Calculated properties

PBE gives YScAl2O6 [R32] a cell volume per atom of 10.0 Å^3/atom.